Calculated properties

[DFT-HSE06] polar orthorhombic HfO₂ (Pca2₁), F–H defect pair (F_{O}–Hᵢ), charge -1, spin 1/2, on the O site with 3 Hf at a mean 2.10 Å, about C1 symmetry, nucleus: Hf with 7 O at 2.03 to 2.26 Å, 5.88 Å from the atom with the most spin (remark: hardly checked against measurements for such a metal; this charge is never the stable one; the electron may be partly the host's own; the orbital term is left out, and may be large; the isotropic part lacks core polarization): ¹⁷⁷Hf A-tensor eigenvalue of smallest magnitude = 22.5 MHz, ¹⁷⁷Hf HFC principal value A_ii (second largest in magnitude) = 23.2 MHz, ¹⁷⁷Hf HFC principal value A_ii (greatest in magnitude) = 24.2 MHz
[DFT-HSE06] ZrHfO₄ (Pc), Hf-site Pt, polar orthorhombic phase, Hf and Zr in alternate (001) planes, charge -3, spin 1/2, about C1 symmetry, nucleus: Hf with 7 O at 1.99 to 2.29 Å, 3.21 Å from the atom with the most spin (remark: hardly checked against measurements for such a metal; this charge is never the stable one; the isotropic part lacks core polarization): ¹⁷⁷Hf A-tensor eigenvalue of smallest magnitude = -3.64 MHz, ¹⁷⁷Hf HFC principal value A_ii (second largest in magnitude) = -3.93 MHz, ¹⁷⁷Hf HFC principal value A_ii (greatest in magnitude) = -4.58 MHz